Calculated properties

| compound | space group | case | functional | remark | complex binding energy (positive means attraction) for Fermi energy at the conduction band edge [eV] |
|---|---|---|---|---|---|
| monoclinic HfO2 | P21/c, #14 | calcium-lithium pair (Ca_Hf–Li_i) | HSE06 | some electrons of Li_i(-1) may be the host's own | 0.24 |